First-principles data

Compound  Space group  Case  Theory  Remark  Result  experiment
YAgGe  #186  -  HSEsol  -  density of states N(E) averaged over approximately E_F ± 0.2 eV 0.097 states/eV per atom  -
Ti2NiAu  P4mm  -  WC  -  density of states N(E) averaged over approximately E_F ± 0.2 eV 0.766 states/eV per atom; average band velocity magnitude at E_F 2.855 10⁵ m/s  -
Ge6SiC  #160  uniaxial strain ∥ [0001]: -0.5%  HSE06  -  density of states N(E) averaged over approximately E_F ± 0.2 eV 0.055 states/eV per atom; energy relative to the unstrained structure 0.302 meV/atom; longitudinal stress in uniaxial tension (+) or compression (−) -0.981 GPa  -
D019 Ni3In  -  -  LDA  -  density of states N(E) averaged over approximately E_F ± 0.2 eV 1.131 states/eV per atom; spin polarization near the Fermi level -40.39 %; largest on-site spin moment 0.165 μB  -
TiRhNiCu  #47  same cell size and shape as HfRhNiCu  OFR2  -  density of states N(E) averaged over approximately E_F ± 0.2 eV 0.386 states/eV per atom; average band velocity magnitude at E_F 2.351 10⁵ m/s; largest on-site spin moment 0.000 μB  -
Sc4NO3  #221  -  PBEsol  -  density of states N(E) averaged over approximately E_F ± 0.2 eV 0.312 states/eV per atom; polycrystalline shear modulus in the Voigt-Reuss-Hill approximation 139.8 GPa; E_VRH 340.8 GPa; C11 442.6 GPa; C12 81.15 GPa; C44 117.7 GPa  -
AgIr2CuAl4  #99  -  LDA (VWN)  -  density of states N(E) averaged over approximately E_F ± 0.2 eV 0.267 states/eV per atom  -
Ir3PtGa4  P4/mmm  -  optB88-vdW  -  density of states N(E) averaged over approximately E_F ± 0.2 eV 0.244 states/eV per atom  -
Sn4GeSi3  R3m  -  SCAN+rVV10  doubtful  density of states N(E) averaged over approximately E_F ± 0.2 eV 0.189 states/eV per atom  -
InRhPdZn  #216  -  LDA (VWN)  -  density of states N(E) averaged over approximately E_F ± 0.2 eV 0.500 states/eV per atom; average band velocity magnitude at E_F 5.280 10⁵ m/s  -
Mg3Sc3Rh2  #189  -  r2SCAN  -  density of states N(E) averaged over approximately E_F ± 0.2 eV 0.599 states/eV per atom  -
PtNiSi  #156  -  HSEsol  -  density of states N(E) averaged over approximately E_F ± 0.2 eV 0.288 states/eV per atom  -
Ba2MgAl7  #115  -  OFR2  doubtful  density of states N(E) averaged over approximately E_F ± 0.2 eV 0.274 states/eV per atom  -
HfNi4Au  #216  -  BLYP  -  density of states N(E) averaged over approximately E_F ± 0.2 eV 0.690 states/eV per atom  -
Zn2Al7  #162  -  AM05  doubtful  density of states N(E) averaged over approximately E_F ± 0.2 eV 0.356 states/eV per atom  -
Sr2Cu  #58  -  r²SCAN+D3(BJ)  -  density of states N(E) averaged over approximately E_F ± 0.2 eV 0.667 states/eV per atom  -
LaIr  P63/mmc  -  HSEsol  -  density of states N(E) averaged over approximately E_F ± 0.2 eV 0.293 states/eV per atom; average band velocity magnitude at E_F 5.501 10⁵ m/s  -
IrNiSi2  #31  -  SCAN  -  density of states N(E) averaged over approximately E_F ± 0.2 eV 0.159 states/eV per atom  -
wurtzite manganese(II) oxide  -  -  TPSS  not the ground state  density of states N(E) averaged over approximately E_F ± 0.2 eV 0.070 states/eV per atom; spin polarization near the Fermi level 97.28 %; largest on-site spin moment 4.462 μB  MnO (phase not stated): ordered moment = 4.58 μB (for Mn, type-II antiferromagnetic phase)
La2InGa3Al4  #38  -  PBEsol+SOC  -  density of states N(E) averaged over approximately E_F ± 0.2 eV 0.520 states/eV per atom  -
Ti3Te  #223  -  PBEsol  -  density of states N(E) averaged over approximately E_F ± 0.2 eV 1.487 states/eV per atom  -
CaAg  Cmcm  -  optB88-vdW  -  density of states N(E) averaged over approximately E_F ± 0.2 eV 0.593 states/eV per atom; average band velocity magnitude at E_F 5.077 10⁵ m/s  -
PtPbBiO6  P312  +1.2% biaxial strain in the (0001) plane  vdW-DF3-opt2  -  density of states N(E) averaged over approximately E_F ± 0.2 eV 0.374 states/eV per atom; energy relative to the unstrained structure 2.382 meV/atom; mean biaxial stress (tension positive) 2.332 GPa  -
CoBi2O6  P-31m  +1.6% uniaxial strain along [0001]  r²SCAN+rVV10  -  density of states N(E) averaged over approximately E_F ± 0.2 eV 0.274 states/eV per atom; spin polarization near the Fermi level -93.99 %; largest on-site spin moment 2.707 μB; energy relative to the unstrained structure 1.008 meV/atom; longitudinal stress in uniaxial tension (+) or compression (−) 1.682 GPa  -
PtNi2Si3  #123  -  r²SCAN+rVV10  -  density of states N(E) averaged over approximately E_F ± 0.2 eV 0.217 states/eV per atom  -
TaWS3Te  #156  uniaxial strain ∥ [1-100]: +2%  AM05  -  density of states N(E) averaged over approximately E_F ± 0.2 eV 0.437 states/eV per atom  -
Zr2AgAl  #123  uniaxial strain ∥ [110]: +0.5%  r2SCAN  doubtful: the average over energy may be far from the value at the Fermi level itself, and can even change the other way  density of states N(E) averaged over approximately E_F ± 0.2 eV 0.803 states/eV per atom  -
Rh3Ag2Sb  #164  -1.2% isotropic strain within the (0001) plane  PBEsol  -  density of states N(E) averaged over approximately E_F ± 0.2 eV 0.859 states/eV per atom; energy relative to the unstrained structure 5.223 meV/atom; mean biaxial stress (tension positive) -4.591 GPa  -
Y2Ir3Cu  #166  -  OFR2  -  density of states N(E) averaged over approximately E_F ± 0.2 eV 0.729 states/eV per atom  -
Ba2Al6BiSb  #38  -  BLYP  -  density of states N(E) averaged over approximately E_F ± 0.2 eV 0.377 states/eV per atom  -
Sr2Ca  R-3m  -  r²SCAN+SOC  -  density of states N(E) averaged over approximately E_F ± 0.2 eV 1.348 states/eV per atom; average band velocity magnitude at E_F 3.163 10⁵ m/s  -
Sr2PtCoSi2  #115  -  r²SCAN+rVV10  -  density of states N(E) averaged over approximately E_F ± 0.2 eV 0.403 states/eV per atom  -